Q: What does r2SCAN give for Fe2HgRu (P42/mcm)?
A: The formation enthalpy is 0.3 eV atom⁻¹.

Q: What does r2SCAN give for NiPd2Sc3 (P4/mmm)?
A: The formation enthalpy is -0.8 eV atom⁻¹.

Task: estimate the r2SCAN+rVV10 result for C4CePa3 (P4/mmm).
Answer: formation enthalpy -0.5 eV atom⁻¹

Task: estimate the PBEsol result for AlBeO4Sc (Pnma).
Answer: formation enthalpy -3.2 eV atom⁻¹

Task: estimate the r2SCAN result for Sr4Cu(PO4)3 (I-42d).
Answer: formation enthalpy -2.9 eV atom⁻¹

Task: estimate the r2SCAN result for AgCu3O4 (Pmmm).
Answer: formation enthalpy -0.6 eV atom⁻¹

Task: estimate the r2SCAN result for Ga2MgSe4 (I-4).
Answer: formation enthalpy -0.9 eV atom⁻¹

Q: What does r2SCANh give for ZnBe3Se4 (Cm) (no spin)?
A: The formation enthalpy is -0.9 eV atom⁻¹.